DFT results

| Crystal | Symmetry | System | Functional | Result |
|---|---|---|---|---|
| NbRu4Zn2Ge | P4/mmm | - | AM05 | formation energy -0.24 eV atom⁻¹ |
| GaAl3BAs5 | R3m, #160 | (0001) biaxial strain, ε = -2.25% | GFN1-xTB (tight binding) | strain energy 9.743 meV per atom; average in-plane stress (tensile positive) -3.502 GPa |